First-principles data

PbLa2O2 in I4/mmm, no. 139 by r2SCAN+rVV10 -> density 7.18 g/cm³, energy above competing phases -37 meV/atom, cohesive energy 6.24 eV/atom, states at Fermi level 0.31 per eV per atom
ordered K0.5Li1.5Te in C2/m, no. 12 by r2SCAN -> shear modulus 9 GPa, Young's modulus 24 GPa
CuTiPS5 in P-1, no. 2 by r2SCAN -> magnetic moment 0.00 μB per atom
Mg3MoO6 in R3, no. 146 by r2SCANh -> volume 10.4 Å³ per atom
SrNi2Ir3 in P6/mmm by PBEsol -> volume 15.9 Å³ per atom
Ti5Mo3 in C2/m by r2SCAN -> volume 16.3 Å³ per atom
HgAl2S4 in I-4, no. 82 by r2SCAN -> least Grüneisen parameter of a zone-centre line above 50 cm⁻¹ 0.17, highest zone-centre line's Grüneisen parameter 1.01, highest zone-centre line's slope with pressure 10.49 cm⁻¹ per GPa, highest vibration at Γ, without the longitudinal shift 452 cm⁻¹, highest Raman-active line's slope with pressure 10.49 cm⁻¹ per GPa, bulk modulus under hydrostatic pressure 44 GPa
YMn6Sn6 in P6/mmm, no. 191 by r2SCAN -> bulk modulus 58 GPa